| crystal | case | functional | remark | isotropic hyperfine coupling a_iso of gallium-69 [MHz] | ⁶⁹Ga principal HFCC (smallest in magnitude) [MHz] | intermediate-magnitude principal value of the ⁶⁹Ga hyperfine tensor [MHz] | largest-magnitude principal component of the gallium-69 hyperfine interaction [MHz] |
|---|---|---|---|---|---|---|---|
| amorphous gallium-zinc oxide (5:1 Ga:Zn) | Ga atom (neighbours O at 1.84, 1.84, 1.86 and 1.88 Å; nearest metal Ga at 3.01 Å; 4.28 Å from the defect) at interstitial H (charge 0; as H on metal; nearest metals Zn at 1.8 Å, Zn at 2.3 Å, Ga at 2.5 Å, Ga at 2.9 Å and Ga at 3.1 Å) | LAK on r2SCAN geometries | a learned potential made the glass; the isotropic part lacks core polarization; this form is never the stable one in HSE06 | 40.1 | 37.3 | 37.5 | 45.5 |
| amorphous InGaZnO4 (cooled at 270 K/ps) | Ga atom (neighbours O at 1.80, 1.84 and 1.85 Å; nearest metal Zn at 2.88 Å; 1.98 Å from the defect) with the most spin in its sphere at an O vacancy (charge +1; the missing O was bonded to 2 Ga and 1 Zn; nearest metals Ga at 1.8 Å, Ga at 2.0 Å, Zn at 2.5 Å, Zn at 3.1 Å and In at 3.3 Å) | LAK on r2SCAN geometries | not checked against measurements; a learned potential made the glass; the isotropic part lacks core polarization; this form is never the stable one in HSE06 | 913 | 865 | 866 | 1009 |
| amorphous Ga2O3 | Ga atom (neighbours O at 1.85, 1.85 and 1.87 Å; H at 1.59 Å; nearest metal Ga at 2.98 Å; 1.59 Å from the defect) at an O vacancy holding two H (charge +1; as one H on metal and a hydroxyl; the missing O was bonded to 3 Ga; nearest metals Ga at 1.9 Å, Ga at 1.9 Å, Ga at 2.5 Å, Ga at 3.3 Å and Ga at 3.5 Å) | LAK on r2SCAN geometries | not checked against measurements; a learned potential made the glass; the isotropic part lacks core polarization; this form is never the stable one in HSE06 | 111 | 107 | 107 | 119 |
| amorphous indium-gallium oxide (1:5 In:Ga) | Ga atom (neighbours O at 1.85, 1.85, 1.89 and 2.19 Å; H at 1.69 Å; nearest metal Ga at 2.96 Å; 1.69 Å from the defect) at an O vacancy holding one H (charge 0; as H on metal; the missing O was bonded to 3 Ga; nearest metals Ga at 1.9 Å, Ga at 1.9 Å, Ga at 2.0 Å, Ga at 3.1 Å and Ga at 3.6 Å) | HSE06 on r2SCAN geometries | not checked against measurements; a learned potential made the glass; this method's Ga and In couplings were 30 to 70% too small in two measured radicals; the isotropic part lacks core polarization; this form is never the stable one in HSE06 | 156 | 148 | 149 | 172 |
| amorphous gallium-zinc oxide (2:1 Ga:Zn) | Ga atom (neighbours O at 1.83, 1.85, 1.85 and 1.89 Å; nearest metal Ga at 3.13 Å; 4.19 Å from the defect) at an O vacancy (charge +1; the missing O was bonded to 3 Ga; nearest metals Ga at 1.8 Å, Ga at 1.8 Å, Ga at 2.6 Å, Ga at 3.5 Å and Ga at 3.5 Å) | r²SCAN | not checked against measurements; a learned potential made the glass; this method's Ga and In couplings were 30 to 70% too small in two measured radicals; the isotropic part lacks core polarization; this form is never the stable one in HSE06 | 33.0 | 31.3 | 31.7 | 35.9 |
| amorphous gallium-zinc oxide (1:1 Ga:Zn) | Ga atom (neighbours O at 1.85, 1.87 and 1.90 Å; nearest metal Zn at 2.98 Å; 1.88 Å from the defect) with the most spin in its sphere at an O vacancy (charge +1; the missing O was bonded to 3 Ga; nearest metals Ga at 1.9 Å, Ga at 2.3 Å, Zn at 2.8 Å, Ga at 3.0 Å and Zn at 3.4 Å) | LAK on r2SCAN geometries | not checked against measurements; a learned potential made the glass; the isotropic part lacks core polarization; this form is never the stable one in HSE06 | 2885 | 2808 | 2809 | 3039 |
| amorphous gallium-zinc oxide (1:2 Ga:Zn) | Ga atom (neighbours O at 1.88, 1.89, 1.94 and 2.30 Å; H at 1.66 Å; nearest metal Zn at 2.96 Å; 1.66 Å from the defect) at an O vacancy holding one H (charge 0; as H on metal; the missing O was bonded to 2 Ga and 1 Zn; nearest metals Zn at 1.9 Å, Ga at 2.0 Å, Ga at 2.0 Å, Zn at 2.5 Å and Ga at 3.3 Å) | r²SCAN | not checked against measurements; a learned potential made the glass; it may ionize in a larger cell; this method's Ga and In couplings were 30 to 70% too small in two measured radicals; the isotropic part lacks core polarization; this form is never the stable one in HSE06 | 422 | 409 | 410 | 446 |
| amorphous InGaZnO_x (In/Ga/Zn molar ratio 1/3/2) | Ga atom (neighbours O at 1.80, 1.83, 1.87 and 1.91 Å; nearest metal Zn at 3.05 Å; 4.17 Å from the defect) at an O vacancy (charge +1; the missing O was bonded to 1 In, 1 Ga and 1 Zn; nearest metals Ga at 1.7 Å, Zn at 2.0 Å, In at 2.5 Å, Ga at 3.1 Å and In at 3.5 Å) | r²SCAN | not checked against measurements; a learned potential made the glass; this method's Ga and In couplings were 30 to 70% too small in two measured radicals; the isotropic part lacks core polarization; this form is never the stable one in HSE06 | 56.6 | 52.3 | 52.6 | 65.0 |
| amorphous InGaZnO_x (In/Ga/Zn molar ratio 1/2/1) | Ga atom (neighbours O at 1.82, 1.88 and 1.92 Å; nearest metal Zn at 3.17 Å; 1.9 Å from the defect) with the most spin in its sphere at an O vacancy (charge +1; the missing O was bonded to 1 In, 1 Ga and 1 Zn; nearest metals Ga at 1.9 Å, Zn at 2.3 Å, In at 2.5 Å, Ga at 3.2 Å and Zn at 3.2 Å) | r²SCAN | not checked against measurements; a learned potential made the glass; this method's Ga and In couplings were 30 to 70% too small in two measured radicals; the isotropic part lacks core polarization; this form is never the stable one in HSE06 | 2064 | 2007 | 2008 | 2176 |
| amorphous InGaZnO_x (In/Ga/Zn molar ratio 1/4/1) | Ga atom (neighbours O at 1.84, 1.88, 1.99 and 2.22 Å; nearest metal Ga at 2.82 Å; 1.76 Å from the defect) at an O vacancy (charge +1; the missing O was bonded to 3 Ga; nearest metals Ga at 1.6 Å, Ga at 1.8 Å, Ga at 2.4 Å, Ga at 3.6 Å and Ga at 3.7 Å) | LAK on r2SCAN geometries | not checked against measurements; a learned potential made the glass; the isotropic part lacks core polarization; this form is never the stable one in HSE06 | 770 | 719 | 724 | 868 |